Simulation summary

Compound & Symmetry & Method & Static dielectric constant & measured \\
\hline
LaZn$_{2}$PN$_{4}$ & No. 121 & DFT (r2SCAN) & 16.7 & - \\
strontium cobalt tungsten oxide Sr2CoWO6 & No. 2 & r²SCAN+U and HSE06 & 21.8 & Sr2CoWO6 (I4/m): static permittivity 21.2 (ceramic, at 7.72 GHz) \\